Compound  Symmetry  Theory  Result
Cu$_{6}$Au$_{2}$Ga  C2/m, no. 12  r²SCAN  E$_{f}$ 0.0 eV/atom
AgAl$_{5}$S$_{8}$  F$\bar{4}$3m, no. 216  r²SCAN with spin–orbit coupling  spin-splitting energy ΔE (VB) 14 meV; conduction-band spin splitting Δ$_{c}$ 0.00 meV
Mg2NiGe2  C2/m  r²SCAN  average Bader volume of Mg 6.4 Å3; average Bader volume of Ni 17.9 Å3; average Bader volume of Ge 26.6 Å3
Mn$_{4}$CoZnN$_{2}$  P$\bar{6}$m2, no. 187  r²SCAN  net spin moment 0.0 Bohr magnetons per atom